[r2SCAN ΔSCF on HSE06 geometries] HfO2/Si(001), O atom (bonded to 3 Hf at 2.03 to 2.16 Å; 4.6 Å from the defect's centre; 4.4 Å into the amorphous HfO2 from the interface) at a Si dangling bond (backed by three Si) with added O (charge -1; 0.1 Å into the amorphous HfO2 from the interface) in a stack (remark: atoms' shifts narrowly missed their lab check; one small model of the interface): O 1s chemical shift relative to the same atom in the absence of the defect = -0.47 eV